| Compound | Space group | Functional | ε∞ |
|---|---|---|---|
| TmFeO3 | Pnma | revPBE | 10.5 |